Calculated properties

Formula & Symmetry & System & Functional & Remark & Result \\
\hline
Co (cobalt metal) & Fm$\bar{3}$m & foreign Cu atom on the (111) crystal face, Cu_ad bound to the close-packed B-step with a triangular microfacet, one adatom per 7.3 Å step length, non-reconstructed (332) vicinal slab, 11.3 Å terraces & DFT (PBEsol) & - & Cu site moment, m(Cu) 0.1 μB \\
cubic boron nitride & - & C-S pair (C$_\text{N}$–S$_\text{N}$), charge +1, spin 1/2, about Cs symmetry, nucleus: B with 4 N at 1.56 to 1.58 Å, 3.97 Å from the atom with the most spin & r²SCAN on HSE06 geometries & in a test radical the isotropic part was over 25% off the all-electron value & a$_{iso}$(¹¹B) 2.82 MHz; ¹¹B anisotropic hyperfine constant b (A∥ = a + 2b) 2.06 MHz \\
amorphous GeSe2 & - & reaction Ge-Se + HCl → Ge-Cl + H-Se of one molecule with one Ge-Se bond, at one 2.4 Å bond picked for a low product, with the attacked Ge bonded to 4 Se, and the leaving Se to 2 Ge at an angle of 79° to the bond & PBE0-D3(BJ) on r²SCAN+rVV10 geometries & a learned potential made the glass & theoretical zone-center band gap of the bare supercell before adding the molecule 2.39 eV; theoretical band gap E$_g$ of the simulation cell (Γ point, pre-reactive complex) 2.39 eV; theoretical zone-centre energy gap of the cell at the product geometry 2.38 eV \\
initially bare diamond(100), with symmetric dimers (2×1), after adsorbing 7.9 HCl per nm² & - & removal of one surface atom as CCl(g), A = 1.01 nm² per surface cell & HSE06//r²SCAN+rVV10 & not checked against measurements; an upper bound; r2SCAN+rVV10's magnetism here may be an artefact & ΔE$_{rem}$ (minimum over sites found, any ligands supplied by the surface) 9.27 eV \\
F/AlN(0001) at θ = 0.75 F per surface Al & - & Cl atom (bonded to Zr; one of 2 alike) of intact adsorbed ZrCl4, surface coverage 1.00 nm⁻² & HSE06 ΔSCF on r²SCAN+rVV10 geometries & not checked against measurements; the slab has an unscreened polarization field; a bond of the surface opens & Cl 2p3/2 core-level shift (CLS) from the line of Cl bound to Zr in gas-phase ZrCl$_4$ -1.13 eV \\
amorphous Al$_2$O$_3$ with 7.2 F atoms/nm² & - & surface Al atom (bonded to F and 2 O, and to C of the adsorbate; 1.1 Å below the adsorbate-free surface's top heavy atom) beside reacted CF2 (split into CF (on Al and O) and F (on Al)), surface coverage 0.90 nm⁻² & PBEsol ΔSCF on r²SCAN+rVV10 geometries & its lab check passed, but had no case like this; one small patch, and a learned potential made the glass; the surface is metastable, as it has a lower form; other products may be lower & aluminum 2p3/2 core-electron binding energy shift (ΔCEBE) from the same level in the substrate -0.60 eV \\
the aqueous cleavage of the Ge-O bond of Ge(OH)F2-OSiH3 (a cluster model of SiGe's oxide) by OH⁻ & - & 3 further explicit waters, etchant at 1 mol/L, associative path & r²SCAN-D4/SMD//B3LYP-D4 & this method missed its lab check & ΔG(INT3, adduct) vs. separated reactants at 25 °C -78.8 kJ mol⁻¹; G$_{rel}$ of the 4th TS (2 hydrogen transfers, 25 °C, zero at separated reactants) -55.9 kJ mol⁻¹; Gibbs free energy change from the separated reactants to the fourth intermediate (an adduct) at 25 °C -64.5 kJ mol⁻¹; free energy of TS5 (Ge-O bond breaking) at 25 °C with respect to the separated reactants -60.6 kJ mol⁻¹; ΔG(separated reactants → product complex) at 25 °C -93.2 kJ mol⁻¹ \\
Hf & P63/mmc & Ir migration by the interstitial mechanism & r2SCAN meta-GGA & not checked against measurements; a lower path may be missing & dissolution energy of Ir at the rate-limiting saddle point (reference: bulk iridium) 1.12 eV \\
post-abstraction complex for RhH(CO)$_4$ + O → Rh(CO)$_4$ + OH (gas phase) & - & triplet multiplicity & ωB97X-D3(BJ) & - & S$_{rel}$ (298 K, 1 bar, separated reactants as zero) -80.7 J/(mol K); length of the additional Rh-O bond between the two reactants 2.04 Å; bond order (Mayer) of the additional Rh···O bonding interaction between the reactants 0.82; q$_{Hirshfeld}$ (first reactant fragment) 0.45 e; fragment spin population of reactant 1 1.69 \\
ordered Hf$_{0.5}$Zr$_{0.5}$O$_2$ & Pc & F-Ti pair (F$_\text{O}$–Ti$_\text{Hf}$), ordered alloy, lowest-energy configuration for each charge state & HSE06 hybrid DFT & the supercell may bias an open shell's anisotropy; not checked against measurements & strain derivative of the formation energy in charge state 0 under tensile biaxial strain in the (001) plane 32 meV/%; strain derivative of the defect formation energy under uniaxial tension along [100], charge state 0 10 meV/% \\
amorphous 3:1:1 indium-gallium-zinc oxide & - & In atom (bonded to 5 O; 3.73 Å from the defect) at an O vacancy (charge +2; the missing O was bonded to 4 In; nearest metals In at 2.2 Å, In at 2.5 Å, In at 2.6 Å, In at 2.7 Å and In at 3.1 Å) & LAK on r²SCAN geometries & such values missed their lab check, which had only other elements; a learned potential made the glass & C_Q(¹¹⁵In) -222 MHz \\
initially bare CoSi2(111), ending in a Si-Co-Si trilayer, after adsorbing 8.2 S per nm² & - & reaction S(g) → S(surface), 1.10 nm² cell & r²SCAN+rVV10 & not checked against measurements; a rebuilt layer, which a real surface needn't reach & mean ΔE$_{rxn}$ from zero up to this coverage -4.56 eV \\
amorphous InGaZnO4 of low density (5.53 g/cm³) & - & Ga atom (neighbours O at 1.83, 1.90 and 1.95 Å; H at 1.54 Å; nearest metal Ga at 2.71 Å; 1.54 Å from the defect) at interstitial H (charge -1; as H on metal; nearest metals Ga at 1.5 Å, Ga at 2.7 Å, Ga at 2.8 Å, Ga at 3.2 Å and Zn at 3.3 Å) & LAK ΔSCF on r²SCAN geometries & not checked against measurements; a learned potential made the glass; usually not the lowest form at this charge; includes a lasting rearrangement of the glass; without the cell's charged background, about 0.2 eV higher per unit of positive charge & Ga 2p XPS binding energy shift vs. the mean over Ga atoms in the defect-free film 0.14 eV \\
clean W(110) & - & band of the bend of CH bonded to two C and Ru (mixed with the C-C stretch of CH bonded to two C and Ru; the highest in wavenumber of 6 such; 2 modes per cell) at the reacting site after the step RuCp2 → Ru(C5H5)* + C5H5*, A$_{cell}$ = 1.1 nm² & rev-vdW-DF2 & not checked against measurements; the product may have lower forms & per-cell infrared absorption intensity for light polarized normal to the surface 0.0 km/mol \\
gaseous Nb(OH)4 & - & name: tetrahydroxoniobium & binary-encounter-Bethe (BEB) theory on G0W0 levels//ωB97X-D3(BJ) & not checked against measurements & ⟨σ$_{ion}$ v⟩ for Maxwellian electrons at kT_e = 2 eV 5.2e-16 m³/s; ⟨σ$_{ion}$ v⟩ for Maxwellian electrons at kT_e = 3 eV 3.2e-15 m³/s; ⟨σ$_{ion}$ v⟩ for Maxwellian electrons at kT_e = 5 eV 1.8e-14 m³/s; ⟨σ$_{ion}$ v⟩ for Maxwellian electrons at kT_e = 10 eV 9.1e-14 m³/s \\
zincite (zinc monoxide) & - & Pb at the Zn position (Pb$_\text{Zn}$), spin-1/2 defect with charge +1 in a roughly C_3v configuration & DD-PBE0 on HSE06 geometries & - & net unpaired spin on all oxygen atoms combined 0.76 electrons; net unpaired spin on all lead atoms combined 0.22 electrons; net unpaired spin on all zinc atoms combined 0.03 electrons \\
the reaction Ti(N(CH3)2)2Cl2* + H* → Ti(N(CH3)2)Cl2* + HN(CH3)2* on Si/Ti-terminated C54-TiSi2(131) (axes a < b < c) & - & - & r²SCAN+rVV10//rev-vdW-DF2 & this method puts whole depositions too far uphill & ΔE$_r$ (each adsorbed species calculated separately) -1.14 eV \\
amorphous SiO$_2$ with 2.1 OSiMe3 and 2.1 OH groups per nm² & - & one impact of a neutral 50 eV Ar atom, normal impact, in-plane distance from the aim point 1.65 Å for H (height 1.5 Å) and 0.92 Å for O (depth 1.2 Å), sample at 0 K, depths referenced to the topmost host atom, negative outward & r²SCAN molecular dynamics & one trajectory, not a mean; a learned potential made the glass & nearest-neighbor distance of the projectile at t = 0.8 fs 3.00 Å; nearest-neighbor distance of the projectile at t = 5 fs 2.49 Å; nearest-neighbor distance of the projectile at t = 9.2 fs 2.07 Å; nearest-neighbor distance of the projectile at t = 13.4 fs 1.82 Å; nearest-neighbor distance of the projectile at t = 17.6 fs 1.85 Å; nearest-neighbor distance of the projectile at t = 21.9 fs 2.14 Å \\
Mo$_3$Si (trimolybdenum silicide) & Pm$\bar{3}$n & W at the Mo position (W$_\text{Mo}$), chemical potentials bounded by the elemental phases or spontaneous vacancy formation, competing compounds not considered & RPBE on r²SCAN geometries & not checked against measurements & solution energy of W under Mo-rich conditions, relative to bulk W 0.34 eV; solution energy of W under Si-rich conditions, relative to bulk W -0.06 eV \\
saddle point for the gas-phase Sn(C$_2$H$_5$)Cl$_3$ + Zn(C$_2$H$_5$)$_2$ → Sn(C$_2$H$_5$)$_2$Cl$_2$ + Zn(C$_2$H$_5$)Cl ligand-exchange reaction & - & on the singlet potential energy surface & ωB97X-D3(BJ) & - & magnitude of ν$_{imag}$ 111 1/cm; length of the additional Cl-Zn bond between the two reactants 2.77 Å; bond order (Mayer) of the additional Cl···Zn bonding interaction between the reactants 0.16; q$_{Hirshfeld}$ (first reactant fragment) -0.01 e \\
initially bare rutile GeO2(110), after replacing 2.8 O per nm² by S & - & A = 1.07 nm² per surface cell & r²SCAN+rVV10 & sensitive to the slab's thickness & no. of broken back bonds (whole cell) 0 \\
β-Si$_3$N$_4$ (10$\bar{1}$0) facet functionalized with NH$_2$ at 4.5/nm² and NH at 4.5/nm² & - & reacted acetylacetone (enol) (split into C5H7O2 (with no bond to the surface) and H (on N)), surface coverage 0.76 nm⁻² & r²SCAN on r²SCAN+rVV10 geometries & other products may be lower & adsorbate-induced vacuum level shift relative to the adsorbate-free surface -0.03 eV \\
aqueous cleavage of the Ti-N bond of Ti(OOH)(OH)2-NHTi(OH)3 (a cluster model of titanium nitride in peroxide) by OH⁻ & - & 1 M etchant, +3 explicit H2O, hydrolytic cleavage & ωB97M-V/SMD//B3LYP-D4 & this method missed its lab check; the change with temperature is unreliable; the metal has fewer neighbors than in many solids, so may react far more easily than its film; the metal may hold too few waters; ωB97M-V's barriers on metals are below measured ones; forms with a further bridge, which can be much lower, were left out & Δ‡G at 80 °C (greatest increase from the reactants or any preceding local minimum) 23.2 kJ mol⁻¹; log10 of the reaction rate per bond in 1/s from the Eyring equation at 80 °C with 1 M etchant 9.4 \\
gas-phase protolysis NbCp(CO)4 + CH3OH → Nb(CH3O)(CO)4 + CpH & - & - & ωB97M-V//ωB97X-D3(BJ) & this method missed its lab check on activation energies; the saddle lies below the separated products & activation enthalpy at 298 K relative to the separated reactants on the singlet surface 128.2 kJ mol⁻¹ \\
the aqueous cleavage of the Si-O bond of SiF3-OSi(OH)3 (a cluster model of SiO2) by F⁻ & - & 2 further explicit waters, etchant at 1 mol/L, associative path & DLPNO-CCSD(T)/CBS//B3LYP-D4 plus ωB97M-V/SMD solvation & this method missed its lab check; the change with temperature is unreliable & log10 of the reaction rate per bond in 1/s from the Eyring equation at 80 °C with 1 M etchant 3.7 \\
interstitial F in amorphous In-Ga-Zn oxide (In:Ga:Zn = 1:4:1) & - & at a site where it rests at charge -1 as a fluoride ion, with F bonded to Ga at 1.84 Å, Ga at 2.19 Å, Fermi level at the conduction band minimum, against ½F2 & HSE06 hybrid DFT & a learned potential made the glass; not checked against measurements; one site in one model; includes a lasting rearrangement of the glass & formation energy in charge state -1 -3.26 eV \\
m-hafnium(IV) oxide & - & La-Lu pair (La$_\text{Hf}$–Lu$_\text{Hf}$), charge -1, spin 1/2, about C1 symmetry, nucleus: La with 7 O at 2.24 to 2.45 Å, part of the defect, 2.3 Å from the atom with the most spin & PBEsol on HSE06 geometries & this charge is never the stable one & local spin population from Voronoi analysis 0.036 electrons \\
Ti$_3$SiC$_2$ (titanium carbosilicide) & P6$_3$/mmc & Re interstitial defect (Re$_\text{i}$) & r2SCAN meta-GGA & - & Re Bader charge -1.49 e; Re site moment, m(Re) 0 μB; relaxation volume 14.4 Å^3; shortest rhenium-silicon distance 2.33 Å; shortest rhenium-titanium distance 2.55 Å \\
Cl-terminated Si$_{0.5}$Ge$_{0.5}$(100)-(2×1) (one Cl per dimer atom) & - & C atom (in C4H10Al; bonded to 3 H and C; one of 2 alike) of reacted AlEt3 (split into C4H10AlCl (with Cl from the slab, with no bond to the surface) and C2H5 (on Si)), surface coverage 0.82 nm⁻² & PBEsol ΔSCF on r²SCAN+rVV10 geometries & its lab check passed, but had no case like this; one random arrangement of the alloy; other products may be lower & C 1s BE (vs. E$_{vac}$ of the adsorbate-free surface, one-point calibration to experiment) 289.18 eV \\
WC (tungsten monocarbide) & P$\bar{6}$m2 & Fe interstitial migration & r2SCAN meta-GGA & - & net Bader charge of the Fe atom in the transition state -0.11 e; transition-state iron magnetic moment 1.19 μB; relaxation volume at the saddle point 12.9 Å^3; nearest iron-carbon distance at the transition state 1.86 Å; nearest iron-tungsten distance at the transition state 2.28 Å \\
amorphous 1:1:4 indium-gallium-zinc oxide & - & Zn atom (bonded to 4 O; 2.64 Å from the defect) at interstitial H (charge -1; as a hydroxyl; nearest metals Zn at 2.4 Å, Ga at 2.6 Å, Zn at 2.6 Å, Ga at 2.7 Å and Zn at 2.8 Å) & r2SCAN meta-GGA & such values missed their lab check; a learned potential made the glass; the structure isn't a minimum in HSE06; it may ionize in a larger cell; metals trap two of the electrons, and in HSE06 such forms are almost never as stable as charge +1; includes a lasting rearrangement of the glass & ⁶⁷Zn quadrupole coupling constant (C_Q) -15.6 MHz; asymmetry parameter η of the electric field gradient tensor 0.19 \\
In-Zn-O in the amorphous phase (In:Zn at. ratio 5:1) & - & In atom (bonded to 6 O; 3.06 Å from the defect) at interstitial H (charge -1; as H on metal; nearest metals In at 1.8 Å, In at 2.1 Å, In at 2.8 Å, In at 3.1 Å and In at 3.2 Å) & HSE06 on r²SCAN geometries & such values missed their lab check, which had only other elements; a learned potential made the glass; usually not the lowest form at this charge & C_Q(¹¹⁵In) 192 MHz \\